Simulation summary

## L10 PdZn, (101) face
r2SCAN results
adsorption energy E_ads of H at the r2SCAN level: -0.28 eV

## Ni11Bi3As10 in R-3m, (0001) surface
r2SCAN results
adsorption energy E_ads of H at the r2SCAN level: 0.30 eV